Simulation summary

| Formula | Space group | Case | Functional | Remark | Result |
|---|---|---|---|---|---|
| tetragonal LaSi2TaO8 | I-4 | neutral Ta_Si (site 2 of 2), 24-atom supercell, elemental reference states | HSE | doubtful: it includes the strain energy of another functional's geometry | E_form 1.8 eV |
| trigonal MoN | P3m1 | In_Mo, 1 out of 18 | r2SCAN-L | doubtful: it includes the strain energy of another functional's geometry | substitutional energy 2.3 eV |
| (001)-oriented monoclinic BiTeS surface | C2/m | d_slab = 5.6 Å | HSE | - | valence band maximum below the vacuum level 4.7 eV |
| (010)-oriented monoclinic Cu2TeSe3 surface | Cc | d_slab = 5.7 Å | HSE12 | - | CBM depth below vacuum 4.5 eV |
| trigonal SrMn2F6 | P-31m | - | GGA-PBEsol | - | maximum spin magnetic moment on a single atom 4.351 Bohr magnetons |
| Cu2MoSe4 | - | W substituting for Mo in a sheet, 1 in 4 | HSE | - | valence band maximum below the vacuum level 5.9 eV |
| (001)-oriented tetragonal PtAg8 surface | I4/mmm | d_slab = 6.0 Å | r2SCAN+SOC | - | electron work function 4.4 eV |
| cubic ZrCu4Zn | F-43m | neutral V_Zr, 24-atom host supercell | WC | - | electronic DOS in a window of about ±0.4 eV centered on the Fermi energy 0.491 states/eV per atom |